Formula & Symmetry & Functional & Spin polarization near the Fermi level [%] & G$_{H}$ [GPa] & Modulus of elasticity (Hill average) [GPa] & Elastic stiffness constant C$_{11}$ [GPa] & Elastic stiffness constant C$_{12}$ [GPa] & Elastic stiffness constant C$_{13}$ [GPa] \\
\hline
CsTiS2 & R3m & GGA-PBEsol & 16.82 & 35.60 & 87.26 & 89.90 & 19.98 & 33.39 \\